DFT results

Formula & System & Method & Remark & Initial-state Ga 1s core-level binding energy shift relative to the Ga average in the defect-free film [eV] & Initial-state Ga 1s core-level binding energy shift relative to the same atom in the defect-free structure [eV] \\
\hline
am-InGaZnO$_4$ & Ga atom (bonded to 4 O; 3.60 Å from the defect) at an O vacancy holding two H (charge 0; as two H on metals; the missing O was bonded to 2 In, 1 Ga and 1 Zn; nearest metals In at 2.1 Å, Zn at 2.2 Å, Ga at 2.3 Å, In at 2.6 Å and Zn at 3.0 Å) & r²SCAN & not checked against measurements; a learned potential made the glass; with the core hole its sign may differ & -0.04 & -0.07 \\